1. h-BN (P63/mmc), Si on B's site next to interstitial H, at the measured lattice, charge +1, spin 1/2, about Cs symmetry, nucleus: N with 3 B at 1.45 to 1.46 Å, 2.84 Å from the atom with the most spin: r2SCAN on HSE06 geometries (remark: this charge is never the stable one) ¹⁴N nuclear quadrupole coupling constant 0.23 MHz, integrated spin magnetization in the atom's Voronoi volume 0.101 electrons